beta-TiCl3 (P63/mcm) was studied in r2SCAN+U+rVV10, where its density equals 2.62 g/cc and its energy relative to competing phases equals 32 meV/atom. As measured, TiCl3 (phase not stated) has a density of 2.71 g/cm³.
Within r2SCAN+U, Mn7Fe2O10 (P2, monoclinic) is found to have a density of 4.21 g/cc.
Within GGA-PBE, Rb3CrO4 (I-42m, tetragonal) is found to have a density of 3.57 g/cc, an energy relative to competing phases of -1 meV/atom, a cohesion energy of 4.16 eV per atom and a density of states at the Fermi level of 0.64 per eV per atom.
ZnSiTe3 (C2/m, monoclinic) was studied in r2SCAN+rVV10, where its density equals 4.85 g/cc and its cohesion energy equals 3.00 eV per atom.
Within r²SCAN, Eu3Cu2P2N (I4/mmm) is found to have a density of 7.43 g/cc, an energy relative to competing phases of 117 meV/atom, a cohesion energy of 4.18 eV per atom and a density of states at the Fermi level of 0.94 per eV per atom.
EuRe4B4 (P42212, tetragonal) was studied in r²SCAN, where its density equals 13.40 g/cc, its energy relative to competing phases equals -6 meV/atom, its cohesion energy equals 6.69 eV per atom and its density of states at the Fermi level equals 0.56 per eV per atom.
Ni2BeSi (Fm-3m, cubic) was studied in GGA-PBE, where its density equals 6.36 g/cc, its energy relative to competing phases equals -38 meV/atom, its cohesion energy equals 4.97 eV per atom and its density of states at the Fermi level equals 0.42 per eV per atom.
TiNi2Cu (I4/mmm, tetragonal) was studied in r²SCAN, where its density equals 8.07 g/cc, its energy relative to competing phases equals 9 meV/atom, its cohesion energy equals 4.81 eV per atom and its density of states at the Fermi level equals 0.43 per eV per atom.
Within r²SCAN, LaOs2B2 (Fddd, orthorhombic) is found to have a density of 11.68 g/cc, a cohesion energy of 7.03 eV per atom and a density of states at the Fermi level of 0.31 per eV per atom.
UNTe (P4/nmm, tetragonal) was studied in GGA-PBE, where its density equals 9.93 g/cc, its energy relative to competing phases equals -102 meV/atom, its cohesion energy equals 5.86 eV per atom and its density of states at the Fermi level equals 1.53 per eV per atom. When it is measured, the density is 10.24 g/cm³ (PbFCl type, measured directly, not X-ray density, direct density measurement).
TiMoC2 (P63/mmc) was studied in r²SCAN, where its density equals 6.91 g/cc, its cohesion energy equals 7.01 eV per atom and its density of states at the Fermi level equals 0.08 per eV per atom.
VClF2 (P42/mnm) was studied in r2SCAN+U, where its density equals 3.44 g/cc.
Within r²SCAN, SrCa2WO6 (P21, monoclinic) is found to have a density of 5.56 g/cc, an energy relative to competing phases of 13 meV/atom and a cohesion energy of 6.15 eV per atom.
Within GGA-PBE, Li8MgGe (P-4m2, tetragonal) is found to have a density of 1.38 g/cc, an energy relative to competing phases of 27 meV/atom, a cohesion energy of 1.95 eV per atom and a density of states at the Fermi level of 0.35 per eV per atom.
Within r²SCAN, Cs2SnSbAs (Ima2, orthorhombic) is found to have a density of 4.34 g/cc, an energy relative to competing phases of 10 meV/atom and a cohesion energy of 2.55 eV per atom.
U4Ru7As6 (Im-3m) was studied in r²SCAN, where its density equals 12.04 g/cc, its energy relative to competing phases equals -77 meV/atom, its cohesion energy equals 5.61 eV per atom and its density of states at the Fermi level equals 0.45 per eV per atom.
Within r2SCAN+U+rVV10, FeNbO4 (C2/m) is found to have a density of 4.63 g/cc and an energy relative to competing phases of 22 meV/atom.
K2MnAsF (P4/nmm, tetragonal) was studied in r²SCAN, where its density equals 3.21 g/cc, its energy relative to competing phases equals 49 meV/atom and its cohesion energy equals 3.27 eV per atom.
Within r²SCAN, Li4Ni3O6 (C2/m, monoclinic) is found to have a density of 4.38 g/cc and a cohesion energy of 4.39 eV per atom.
Within r²SCAN, CsBeF3 (Pnma, orthorhombic) is found to have a density of 3.62 g/cc, an energy relative to competing phases of -1 meV/atom and a cohesion energy of 4.81 eV per atom.
TaC (P63/mmc, hexagonal) was studied in r²SCAN, where its density equals 14.20 g/cc, its energy relative to competing phases equals 52 meV/atom, its cohesion energy equals 8.42 eV per atom and its density of states at the Fermi level equals 0.29 per eV per atom. In the lab, TaC (B1, Fm-3m) shows a cohesive energy of 1635 kJ/mol. In the lab, TaC (cubic, Fm-3m) shows a density of 14.5 g/cm³ (293 K).
Na3Y3Te2Se4 (R3m, rhombohedral) was studied in r²SCAN, where its density equals 4.53 g/cc, its energy relative to competing phases equals 23 meV/atom and its cohesion energy equals 4.36 eV per atom.
OsI2F4 (C2/m, monoclinic) was studied in r²SCAN, where its density equals 5.46 g/cc and its cohesion energy equals 3.31 eV per atom.
Within r²SCAN, HfNiAl (Pnma) is found to have a density of 9.43 g/cc, an energy relative to competing phases of 51 meV/atom, a cohesion energy of 5.49 eV per atom and a density of states at the Fermi level of 0.58 per eV per atom.
NbVF6 (Fm-3m, cubic) was studied in r²SCAN, where its density equals 3.30 g/cc, its energy relative to competing phases equals 10 meV/atom and its cohesion energy equals 5.24 eV per atom.
TiTaN (P31m, trigonal) was studied in r²SCAN, where its density equals 10.59 g/cc, its energy relative to competing phases equals 39 meV/atom, its cohesion energy equals 7.08 eV per atom and its density of states at the Fermi level equals 0.33 per eV per atom.
Cs3Na2Os2O11 (P1, triclinic) was studied in r²SCAN, where its density equals 4.87 g/cc and its cohesion energy equals 4.29 eV per atom.
CaIn2As2 (R-3m) was studied in r2SCAN+rVV10, where its density equals 5.26 g/cc, its energy relative to competing phases equals -49 meV/atom and its cohesion energy equals 3.49 eV per atom.
Within r2SCAN+rVV10, BiOBr (Pnma) is found to have a density of 7.77 g/cc, an energy relative to competing phases of 93 meV/atom and a cohesion energy of 3.49 eV per atom. Experimentally, BiOBr (P4/nmm) has a density of 8.08 g/cm³ (288 K).
Within PBE+D3, MgVO2 (C2/m) is found to have a density of 4.74 g/cc.
LiHfIrPb (F-43m, cubic) was studied in r²SCAN, where its density equals 14.06 g/cc, its energy relative to competing phases equals 140 meV/atom and its cohesion energy equals 5.02 eV per atom.
Within r2SCAN+U+rVV10, TlFeCl3F (Amm2, orthorhombic) is found to have a density of 4.40 g/cc and an energy relative to competing phases of 51 meV/atom.